Calculated properties

* La<sub>4</sub>Zn<sub>3</sub>O<sub>9</sub> (space group #14): r2SCAN density 5.88 g cm⁻³, decomposition energy (negative if stable) 59 meV atom⁻¹, E<sub>coh</sub> per atom 5.71 eV per atom